Computed values

r2SCAN gives Zr3InC2 (P63/mmc) a modulus of rigidity of 104 GPa, a Young's modulus (Y) of 253 GPa, a Poisson ratio (ν) of 0.21, a ρ of 6.86 g/cm3, a bulk modulus of 146 GPa and a universal anisotropy index A^U of 0.10.
r2SCAN predicts that Cu3TaSe2S2 (Cmm2, #35) has a modulus of rigidity of 25.9 GPa, a Young's modulus (Y) of 64.1 GPa, a Poisson ratio (ν) of 0.24, a ρ of 5.68 g/cm3, a bulk modulus of 40.4 GPa and a universal anisotropy index A^U of 0.42.
r2SCAN gives La4Rh2Pd (I-42d, #122) a modulus of rigidity of 15.9 GPa, a Young's modulus (Y) of 43.9 GPa, a Poisson ratio (ν) of 0.38, a ρ of 7.74 g/cm3, a bulk modulus of 58.7 GPa and a universal anisotropy index A^U of 0.82.
r2SCAN+rVV10 gives TlMo3Te3 (P63/m, #176) a modulus of rigidity of 25.1 GPa, a Young's modulus (Y) of 63.2 GPa, a Poisson ratio (ν) of 0.26, a ρ of 8.04 g/cm3, a bulk modulus of 36.4 GPa and a universal anisotropy index A^U of 2.1.
r2SCAN gives WMnAl2 (P4mm) a modulus of rigidity of 131 GPa, a Young's modulus (Y) of 321 GPa, a Poisson ratio (ν) of 0.22, a ρ of 8.94 g/cm3, a bulk modulus of 193 GPa and a universal anisotropy index A^U of 0.92.
In the lab, SrAg2Si2 (I4/mmm) shows a density of 5.94 g/cm³ (ThCr2Si2 type, X-ray density, X-ray diffraction). r2SCAN predicts that SrAg2Si2 (I4/mmm) has a modulus of rigidity of 46.5 GPa, a Young's modulus (Y) of 116 GPa, a Poisson ratio (ν) of 0.25, a ρ of 5.91 g/cm3, a bulk modulus of 77.5 GPa and a universal anisotropy index A^U of 0.15.
r2SCAN gives CaY2Ru (P4/mmm) a modulus of rigidity of 23.4 GPa, a Young's modulus (Y) of 60.3 GPa, a Poisson ratio (ν) of 0.29, a ρ of 4.63 g/cm3, a bulk modulus of 46.0 GPa and a universal anisotropy index A^U of 1.9.
r2SCAN+U predicts that monoclinic cerium tantalate (P21/c, #14) has a modulus of rigidity of 60.7 GPa, a Young's modulus (Y) of 160 GPa, a Poisson ratio (ν) of 0.32, a ρ of 7.91 g/cm3, a bulk modulus of 141 GPa and a universal anisotropy index A^U of 1.3.
r2SCAN predicts that Ca2Cu2Si (C2/c) has a modulus of rigidity of 32.1 GPa, a Young's modulus (Y) of 82.1 GPa, a Poisson ratio (ν) of 0.28, a ρ of 4.01 g/cm3, a bulk modulus of 60.7 GPa and a universal anisotropy index A^U of 0.48.
r2SCAN+rVV10 gives C5H7N3 (P212121, #19) a modulus of rigidity of 8.6 GPa, a Young's modulus (Y) of 22.2 GPa, a Poisson ratio (ν) of 0.29, a ρ of 1.47 g/cm3, a bulk modulus of 15.7 GPa and a universal anisotropy index A^U of 2.9.
r2SCAN+rVV10 gives Al3AsTe3 (Cm, #8) a modulus of rigidity of 26.5 GPa, a Young's modulus (Y) of 66.2 GPa, a Poisson ratio (ν) of 0.25, a ρ of 4.46 g/cm3, a bulk modulus of 43.5 GPa and a universal anisotropy index A^U of 0.81.
r2SCAN gives Ca2Ir3Si5 (C2/c, #15) a modulus of rigidity of 79.6 GPa, a Young's modulus (Y) of 203 GPa, a Poisson ratio (ν) of 0.28, a ρ of 8.01 g/cm3, a bulk modulus of 152 GPa and a universal anisotropy index A^U of 0.15.
r2SCAN+U predicts that Sr2AlVO5 (Ima2) has a modulus of rigidity of 71.0 GPa, a Young's modulus (Y) of 181 GPa, a Poisson ratio (ν) of 0.28, a ρ of 4.70 g/cm3, a bulk modulus of 133 GPa and a universal anisotropy index A^U of 0.15.
r2SCAN+U gives Cr3O8 (Pnnm, #58) a modulus of rigidity of 29.9 GPa, a Young's modulus (Y) of 69.5 GPa, a Poisson ratio (ν) of 0.16, a ρ of 3.08 g/cm3, a bulk modulus of 24.7 GPa and a universal anisotropy index A^U of 3.8.
r2SCAN gives MgIr7 (Fm-3m) a modulus of rigidity of 186 GPa, a Young's modulus (Y) of 468 GPa, a Poisson ratio (ν) of 0.26, a ρ of 19.9 g/cm3, a bulk modulus of 323 GPa and a universal anisotropy index A^U of 0.37.
r2SCAN gives Mg5In2 (Ibam, #72) a modulus of rigidity of 20.7 GPa, a Young's modulus (Y) of 53.8 GPa, a Poisson ratio (ν) of 0.30, a ρ of 3.64 g/cm3, a bulk modulus of 44.8 GPa and a universal anisotropy index A^U of 0.30.